Calculations on the aqueous reaction H2O2 + Ge(SiH3)(OSiH3)3 → H2O + Ge(OSiH3)4 (undissociated molecules at 1 mol/L in pure water, no explicit solvent) with ωB97M-V/SMD//B3LYP-D4 (remark: checked against only a few measurements) yield a ΔG at 25 °C of -431.9 kJ/mol and a ΔE_elec of reaction of -444.8 kJ/mol.
With HSE, we obtain for cadmium substituting for hafnium (Cd_Hf) in m-HfO2 (net spin 1 μB at charge +1 and 0 μB at charge 0) (remark: the same atoms are lower as another defect; such values missed their lab check) an effective mode energy in charge state +1, one-dimensional +1/0 configuration coordinate of 27 meV, a relaxation energy in charge state 0, from the equilibrium geometry of charge state +1 of 1.28 eV, a Huang–Rhys factor S for relaxation in charge state 0 from the geometry of charge state +1 of 35, an effective mode energy in charge state 0, one-dimensional +1/0 configuration coordinate of 31 meV and a luminescence band width at 0 K for capture of an electron by the defect with charge +1 of 0.55 eV.